r²SCAN molecular dynamics predicts that the recoil ejection of OSiCl3 from the surface of Cl-substituted α-quartz SiO$_2$(0001) (9.7 geminal silanols nm⁻² before, 9.7 nm⁻² OH → Cl) (kick along the outward normal to the group OSiCl3 as a whole, which has 1 O-Si bond to the surface and whose O lies 2.95 Å below the highest atom, 1.44 nm² cell at 0 K, one trajectory after a recoil of 21.11 eV) has a ΔE$_{pot}$ at 100.59 fs of 11.59 eV, a ΔE$_{pot}$ at 122.88 fs of 9.86 eV and a ΔE$_{pot}$ at 145.61 fs of 10.32 eV.
r²SCAN molecular dynamics gives one impact of a neutral 25 eV Ar atom on initially bare TiN(100), after adding 8.4 Cl per nm² (incident along the normal, on a line that passes 1.36 Å from Cl 2.2 Å above the top and 1.01 Å from N 0.3 Å below the top, slab at 0 K, depths below the host's highest atom, negative above it) (remark: one trajectory, not a mean) a ΔE$_{pot}$ at 192.8 fs of 10.04 eV and a ΔE$_{pot}$ at 234.9 fs of 9.41 eV.
r²SCAN molecular dynamics gives one impact of a neutral 50 eV Ar atom on bare ($\bar{1}$11)-oriented monoclinic HfO$_2$ surface (incident at 30° from the normal, on a line that passes 0.55 Å from Hf 1.2 Å below the top and 1.68 Å from O 0.6 Å below the top, slab at 0 K, depths below the host's highest atom, negative above it) (remark: one trajectory, not a mean) a ΔE$_{pot}$ at 102.5 fs of 15.54 eV and a ΔE$_{pot}$ at 311 fs of 12.18 eV.
r²SCAN molecular dynamics gives one impact of a neutral 25 eV Kr atom on adsorbate-free W(110) (incident along the normal, on a line that passes 0.87 Å from W at the top and 0.84 Å from W 2.1 Å below the top, slab at 0 K, depths below the host's highest atom, negative above it) (remark: one trajectory, not a mean) a ΔE$_{pot}$ at 202.5 fs of 8.02 eV and a ΔE$_{pot}$ at 370.5 fs of 5.38 eV.
r²SCAN molecular dynamics predicts that the recoil ejection of SiCl2 from the surface of initially clean Si(100)-p(2×2) (asymmetric dimers) with 8.5 Cl/nm² added (kick along the outward normal to the group SiCl2 as a whole, which has 2 Si-Si bonds to the surface and whose Si lies 3.57 Å below the highest atom, 1.18 nm² cell at 0 K, one trajectory after a recoil of 6.226 eV) has a ΔE$_{pot}$ at 15.65 fs of 0.84 eV, a ΔE$_{pot}$ at 32.38 fs of 2.08 eV, a ΔE$_{pot}$ at 56.02 fs of 3.68 eV, a ΔE$_{pot}$ at 91.79 fs of 5.17 eV, a ΔE$_{pot}$ at 203.08 fs of 4.80 eV and a ΔE$_{pot}$ at 310.4 fs of 4.70 eV.